With HSE, we obtain for neutral antisite copper on the tin sublattice (site 1 of 2) in Au₄CuSn₃ (P-6m2, no. 187) (32-atom simulation cell, with respect to the elemental phases) (remark: doubtful: it includes the strain energy of another functional's geometry) a formation energy of 0.8 eV.
Calculations on a neutral interstitial helium atom in LuCuO₂ (P6₃/mmc, no. 194) (32-atom simulation cell, with respect to the elemental phases) with mBEEF (remark: doubtful: it includes the strain energy of another functional's geometry) yield a formation energy of 0.8 eV.
With r²SCAN, we obtain for a neutral oxygen-site vacancy (next to 2 Hf and 2 Zn) in Zn₄HfSnO₈ (P2/m, no. 10) (28-atom simulation cell, with respect to the elemental phases) a formation energy of 5.6 eV.
Calculations on a neutral O vacancy (2-fold site) in a sheet of WMo2O8 (33-atom cell, from the pure elements) with GGA-PBEsol yield a formation energy of 4.9 eV.
With GGA-PBEsol, we obtain for a neutral gallium-site vacancy (4-fold site) in Sc₄Ga₅Al (P4/m, no. 83) (30-atom simulation cell, with respect to the elemental phases) a formation energy of 2.0 eV.
With SevenNet-0+D3(BJ) (machine-learned potential), we obtain for neutral antisite scandium on the antimony sublattice (site 2 of 5) in ScSb₅Se₃Te₆ (P1, no. 1) (30-atom simulation cell, with respect to the elemental phases) a formation energy of -2.9 eV.
Calculations on a neutral Al-on-Nb antisite in Ta2NbAl9 (I4/mmm) (48-atom cell, from the pure elements) with r²SCAN+rVV10 yield a formation energy of 3.5 eV.
Calculations on a neutral Ag interstitial in NaAg2SbBr6 (R3) (30-atom cell, from the pure elements) with r²SCAN yield a formation energy of 1.7 eV.